RPBE run on Nb_6 cluster on the clean TiC(100) surface, most stable configuration found, no reaction with the surface (remark: the same calculation in r2SCAN+rVV10 missed its lab check; rests on an intact structure that is metastable against reacting with the surface) finished: energy to split into adsorbed clusters of 3 and 3 atoms = 1.59 eV